Crystal	System	Functional	Remark	Change in formation energy at a hydrostatic volume change of -1.5% (charge +1, Fermi level at the valence band top) [meV]	Change in formation energy at a hydrostatic volume change of +1.5% (charge +1, Fermi level at the valence band top) [meV]	Change in formation energy at -2% biaxial strain in the (001) plane (charge +1, Fermi level at the valence band top) [meV]	Change in formation energy at +2% biaxial strain in the (001) plane (charge +1, Fermi level at the valence band top) [meV]	Change in formation energy at -1% strain under uniaxial stress along [100] in the most favourable orientation (charge +1, Fermi level at the valence band top) [meV]	Change in formation energy at +1% strain under uniaxial stress along [100] in the most favourable orientation (charge +1, Fermi level at the valence band top) [meV]
low quartz (silica)	S_O–Al_Si complex, energetically preferred configuration in each charge state	HSE06	not checked against measurements	-5	18	-86	167	-81	-58